Simulation summary

Within rMS-RPBEl, Y₆LuScO₂ (Fm-3m) is found to have a density of states within about 0.2 eV of the Fermi level of 1.296 states/eV per atom.